We ran HSE on RbCoF₄ (P4/mbm) and found that its volume is 15.4 Å³/atom.
When Y₆Ni₂Zn (Immm) (no spin) is calculated with r2SCAN+rVV10, the volume is 24.4 Å³/atom.